Computed values

Crystal, Space group, System, Theory, Remark, ²⁹Si a_iso [MHz], Silicon-29 dipolar hyperfine coupling constant (A∥ − A_iso)/2 [MHz]
β-silicon nitride, -, "Fe_i center, charge +1, spin 3/2, about S6 symmetry, nucleus: Si with 4 N at 1.72 to 1.75 Å, 2.8 Å from the atom with the most spin, mean of 6 alike", r²SCAN on HSE06 geometries, the isotropic part lacks core polarization, 0.00, -0.54
Si (silicon), -, "Au_Si center, charge 0, spin 1/2, about C1 symmetry, nucleus: Si with 3 Si at 2.33 to 2.36 Å and 1 Au at 2.44 Å, with the most spin", DD-PBE0 on HSE06 geometries, not the lowest state that a search found; the ground state is unsure; the isotropic part lacks core polarization, -82.4, -23.5
4H-silicon carbide, #186, "F_C center, 4H polytype, charge +2, spin 1/2, on the quasi-cubic site of C, about Cs symmetry, nucleus: Si with 3 C at 1.82 to 1.85 Å and 1 F at 1.87 Å, 3.52 Å from the atom with the most spin", PBEsol on HSE06 geometries, this charge is never the stable one; the isotropic part lacks core polarization, -19.6, -6.92
α-quartz silica, #154, "Ag_Si center, charge -2, spin 1/2, about C2 symmetry, nucleus: Si with 4 O at 1.59 to 1.62 Å, 6.23 Å from the atom with the most spin, mean of 2 alike", DD-PBE0 on HSE06 geometries, the isotropic part lacks core polarization, -0.55, -0.11